First-principles data

r2SCAN+rVV10 gives hexagonal LaSiZn [No. 187] ((0001) plane strained biaxially by +1%) a density of states N(E) averaged over approximately E<sub>F</sub> ± 0.2 eV of 0.650 states/eV per atom, a Fermi-surface average of v<sub>F</sub> of 3.503 10⁵ m/s, an energy difference ΔE with respect to the unstrained lattice of 2.775 meV/atom and a mean in-plane stress σ<sub>∥</sub> (positive = tensile) of 1.906 GPa. r2SCAN meta-GGA predicts that tetragonal FeSbZn [No. 129] (using the CuFeSb cell parameters) has a density of states N(E) averaged over approximately E<sub>F</sub> ± 0.2 eV of 0.373 states/eV per atom, a DOS spin polarization near E<sub>F</sub> of -18.88 % and a highest spin moment of any atom of 2.786 μ_B. r2SCAN meta-GGA predicts that tetragonal Ca<sub>2</sub>GeN<sub>4</sub>Si [No. 82] (remark: doubtful) has a m<sub>h</sub>* (harmonic average over directions) of 1.091 m_e. HSE06 hybrid DFT gives tetragonal Bi<sub>3</sub>GaIn<sub>2</sub> [No. 119] (using the In<sub>2</sub>GaSb<sub>3</sub> cell parameters) a theoretical energy gap of 0.0 eV.